r2SCAN ΔSCF predicts that Na_i-C_O in α-quartz SiO2 in No. 154 (charge -1, atom: C with 3 Si at 1.75 to 1.76 Å, part of the defect) (remark: such values missed their lab check) has a C 1s XPS chemical shift vs. C on the Si site (q = 0) of -11.61 eV, a C 1s initial-state CLS vs. C_Si (q = 0) of -10.49 eV and a core-hole screening contribution to the C 1s binding-energy shift with respect to substitutional C_Si with charge 0 of -1.12 eV.